{"formula": "ZrNbO4", "sg": "#109", "xc": "DFT (r2SCAN)", "mean Bader charge (Zr) [e]": 2.67, "mean Bader charge (Nb) [e]": 2.56, "mean Bader charge (O) [e]": -1.31}
{"formula": "Sr3LaNi2O8", "sg": "#38", "xc": "r²SCAN+U", "mean Bader charge (Sr) [e]": 1.59, "mean Bader charge (La) [e]": 2.11, "mean Bader charge (Ni) [e]": 1.47, "mean Bader charge (O) [e]": -1.23}